Computed values

rVV10 run on cubic diamond (carbon) finished: shear modulus (Hill average) = 512.6 GPa, Young's modulus (Hill average) = 1098 GPa, elastic constant C11 = 1042 GPa, elastic constant C12 = 118.8 GPa, elastic constant C44 = 549.7 GPa; vs measured: shear modulus = 535.7 GPa (diamond), Young's modulus = 1000 GPa (diamond), C11 = 1076.4 GPa (cubic, 298 K), C12 = 124 GPa (diamond, single crystal, 298 K, adiabatic), C44 = 550 GPa (diamond, single crystal, 298 K)
MACE-MPA-0 (machine-learned potential) run on HfTiWC (space group P6̄m2, hexagonal) finished: shear modulus (Hill average) = 57.90 GPa, Young's modulus (Hill average) = 156.9 GPa, elastic constant C11 = 272.2 GPa, elastic constant C12 = 183.8 GPa, elastic constant C13 = 108.0 GPa, elastic constant C33 = 287.7 GPa